First-principles data

Within r²SCAN, MoRb4F10 (Cm) is found to have a field gradient Vzz (Mo) of 8.41 ×10²¹ V/m², a field gradient's asymmetry (Mo) of 0.19, a quadrupole coupling size (Mo) of 4.48 MHz and a highest NQR line (Mo) of 1.33 MHz.
Within r²SCAN, Ni6Ho3Si2 (Im-3m) is found to have a states at the Fermi level of 0.25 per eV per atom.